Calculated properties

According to HSE06, Sc on Si's site in diamond cubic Si in Fd-3m (charge 0, spin 1/2, about Cs symmetry, nucleus: Si with 4 Si at 2.35 to 2.36 Å, 7.19 Å from the atom with the most spin) (remark: sensitive to the k-mesh) has a Voronoi spin population of the atom of 0.009 electrons and a PAW-sphere p spin population of the atom of 0.003 electrons.